Crystal  System  Method  Remark  Result
CCHCHC(CH)CHC adsorbate on Ru(0001)  -  rev-vdW-DF2  -  q$_{ads}$ (Bader) -1.49 e; ΔΦ$_{ads}$ at an area of 1.02 nm² per adsorbate -0.59 eV; ω$_{max}$ of the adsorbate (harmonic) 3057 cm⁻¹
Mo adatom on Si-terminated tetragonal MoSi$_2$(112)  -  rev-vdW-DF2  -  q$_{ads}$ (Bader) 0.06 e; ΔΦ$_{ads}$ at an area of 1.24 nm² per adsorbate -0.20 eV; ω$_{max}$ of the adsorbate (harmonic) 210 cm⁻¹
atomic C adsorbed on Rh(111) precovered with 6.0 I per nm²  1.01 nm² cell  rev-vdW-DF2  -  q$_{ads}$ (Bader) -0.37 e; work function shift upon adsorption 0.10 eV; ω$_{max}$ of the adsorbate (harmonic) 613 cm⁻¹
AlCl3 adsorbed on an α-cristobalite SiO2(101) slab carrying 4.9 Si-CH3 per nm²  molecular adsorbate, areal density 0.61 nm⁻²  r2SCAN+rVV10  -  adsorbate net charge from Bader analysis 0.02 e; change in vacuum level on adsorption 0.83 eV
CHCHCCHO adsorbed on Cu(111)  -  rev-vdW-DF2  -  q$_{ads}$ (Bader) -1.06 e; ΔΦ$_{ads}$ at an area of 0.9 nm² per adsorbate -0.38 eV; ω$_{max}$ of the adsorbate (harmonic) 2951 cm⁻¹
cyclo[C(CH2CH3)(O)CHCHCHCHCH] adsorbed on Mo(110)  -  rev-vdW-DF2  -  q$_{ads}$ (Bader) -1.62 e; ΔΦ$_{ads}$ at an area of 1.12 nm² per adsorbate -0.80 eV; ω$_{max}$ of the adsorbate (harmonic) 3051 cm⁻¹
Cl(ads) on bare p(2×2) Si(100) with buckled Si–Si dimers  adsorbate loading of 0.85 per nm²  r2SCAN+rVV10  -  adsorbate net charge from Bader analysis -0.78 e; change in vacuum level on adsorption 0.10 eV; absolute Hirshfeld spin moment of the adsorbate 0.00 μ_B
TiCl$_2$/C54-TiSi$_2$(111) (Si-terminated)  -  rev-vdW-DF2  some starts fell apart, so it may be short-lived  q$_{ads}$ (Bader) 0.19 e; ΔΦ$_{ads}$ at an area of 1.36 nm² per adsorbate 0.40 eV; ω$_{max}$ of the adsorbate (harmonic) 402 cm⁻¹
HCO adsorption on Si-terminated MnP-type RhSi(011), axes ordered b < a < c  -  rev-vdW-DF2  -  q$_{ads}$ (Bader) -0.62 e; ΔΦ$_{ads}$ at an area of 1.58 nm² per adsorbate -0.07 eV; ω$_{max}$ of the adsorbate (harmonic) 2948 cm⁻¹
NF$_3$ adsorption on clean Ia-3 In$_2$O$_3$(111)  molecular adsorption, coverage 0.56 nm⁻²  r2SCAN+rVV10  at best metastable, as a reacted form is lower in r2SCAN+rVV10  adsorbate net charge from Bader analysis -0.01 e; change in vacuum level on adsorption -0.16 eV
C$_2$H$_6$ adsorbed on TiN(111) terminated by a complete O layer on the sites of the next N layer  molecular adsorption, coverage 1.08 nm⁻²  r2SCAN+rVV10  an idealized termination  adsorbate net charge from Bader analysis 0.00 e; Δφ upon adsorption -0.03 eV
Al(CH$_3$)Cl(ads) on IrAl(110) with Al/Ir termination  -  rev-vdW-DF2  -  q$_{ads}$ (Bader) 0.55 e; ΔΦ$_{ads}$ at an area of 1.02 nm² per adsorbate 0.02 eV; ω$_{max}$ of the adsorbate (harmonic) 3007 cm⁻¹
PH$_3$/β-Si$_3$N$_4$(0001) adsorption system, bare surface  molecular adsorption, coverage 0.67 nm⁻²  r2SCAN+rVV10  the surface is metastable, as it has a lower form; at best metastable, as a reacted form is lower in r2SCAN+rVV10  adsorbate net charge from Bader analysis 0.07 e; change in vacuum level on adsorption -0.68 eV
Ti(OiPr)4 adsorbed on hydroxylated bixbyite Y2O3(111), with 3.1 bridging OH per nm²  molecular adsorption, coverage 0.52 nm⁻²  r2SCAN+rVV10  -  adsorbate net charge from Bader analysis -0.30 e; change in vacuum level on adsorption -0.23 eV
CCHCHCHCHC adsorbed on Ru/Si-terminated CsCl-type RuSi(110)  -  rev-vdW-DF2  -  q$_{ads}$ (Bader) -2.11 e; ΔΦ$_{ads}$ at an area of 0.97 nm² per adsorbate -0.50 eV; ω$_{max}$ of the adsorbate (harmonic) 3077 cm⁻¹
N$_2$H$_4$ on F-precovered Ir(111) (7.8 F/nm²)  surface cell area 1.03 nm²  rev-vdW-DF2  -  q$_{ads}$ (Bader) 0.58 e; work function shift upon adsorption -1.15 eV; ω$_{max}$ of the adsorbate (harmonic) 3329 cm⁻¹
HfCl$_4$ on H-terminated 4H-SiC(0001), all top-layer Si dangling bonds capped by H  molecular adsorption, coverage 1.02 nm⁻²  r2SCAN+rVV10  -  adsorbate net charge from Bader analysis -0.01 e; change in vacuum level on adsorption 0.04 eV
GaCl3 adsorbed on bare α-Al2O3(0001)  coverage 0.73 per nm², intact  r2SCAN+rVV10  -  adsorbate net charge from Bader analysis -0.29 e; change in vacuum level on adsorption 0.29 eV
CCHCC adsorbed on W(110)  -  rev-vdW-DF2  -  q$_{ads}$ (Bader) -2.19 e; ΔΦ$_{ads}$ at an area of 1.14 nm² per adsorbate -0.06 eV; ω$_{max}$ of the adsorbate (harmonic) 3018 cm⁻¹
bare Ge(111)-(2×2) with adatoms and rest atoms, with adsorbed HF  molecular adsorption, coverage 0.60 nm⁻²  r2SCAN+rVV10  -  adsorbate net charge from Bader analysis -0.09 e; change in vacuum level on adsorption 0.26 eV
P2 adsorbed on Ni-terminated δ-Ni2Si(100) (axes b < a < c)  -  rev-vdW-DF2  -  q$_{ads}$ (Bader) -0.33 e; ΔΦ$_{ads}$ at an area of 1.05 nm² per adsorbate 0.16 eV; ω$_{max}$ of the adsorbate (harmonic) 334 cm⁻¹
CH3CH(CH3)NC(CH2)NCH(CH3)CH3 adsorbed on Si-terminated NiSi2(111)  -  rev-vdW-DF2  -  q$_{ads}$ (Bader) -2.20 e; ΔΦ$_{ads}$ at an area of 1.54 nm² per adsorbate -0.61 eV; ω$_{max}$ of the adsorbate (harmonic) 3039 cm⁻¹
Ru(tmm)(CO)3 adsorbed on Al-terminated RuAl(100) precovered with 1.9 tmm per nm²  1.61 nm² cell, tmm: trimethylenemethane  rev-vdW-DF2  -  q$_{ads}$ (Bader) -1.69 e; work function shift upon adsorption 0.34 eV; ω$_{max}$ of the adsorbate (harmonic) 3128 cm⁻¹
EtSH adsorbed on chlorinated rutile TiO2(110), with 2.6 terminal Cl and 2.6 bridging Cl per nm²  molecular adsorption, coverage 0.87 nm⁻²  r2SCAN+rVV10  -  adsorbate net charge from Bader analysis 0.14 e; change in vacuum level on adsorption -0.52 eV
trifluoroacetylacetone (enol) adsorbed on bare Co(0001)  molecular adsorption, coverage 1.19 nm⁻²  r2SCAN+rVV10  -  adsorbate net charge from Bader analysis -1.02 e; Δφ upon adsorption -0.76 eV; absolute Hirshfeld spin moment of the adsorbate 0.10 μ_B
Hf(OMe)4 adsorbed on hydroxylated monoclinic HfO2(-111), with 2.3 terminal OH and 2.3 bridging OH per nm²  molecular adsorption, coverage 0.76 nm⁻²  r2SCAN+rVV10  a bond of the surface opens  adsorbate net charge from Bader analysis 0.01 e; change in vacuum level on adsorption -0.65 eV
BCl3 adsorbed on hydroxylated wurtzite ZnO(0001), with 5.6 bridging OH per nm²  coverage 0.92 per nm², intact  r2SCAN+rVV10  the slab has an unscreened polarization field; at best metastable, as a reacted form is lower in r2SCAN+rVV10; a bond of the surface opens  adsorbate net charge from Bader analysis 0.00 e; change in vacuum level on adsorption 1.99 eV